Compound & System & Method & Mean distance between bonded iron and carbon atoms [Å] & min. intermol. N-H dist. [Å] & min. intermol. C-H dist. [Å] & Shortest intermolecular H···H distance [Å] & min. intermol. Fe-C dist. [Å] \\
\hline
solid Fe(C16H21N) (C16H21N has SMILES CCCCN(Cc1ccc[cH-]1)C[c-]1cccc1) & molecular crystal, space group P21/c, 4 formula units per primitive cell & rev-vdW-DF2 & 2.028 & 2.44 & 2.67 & 2.24 & 4.16 \\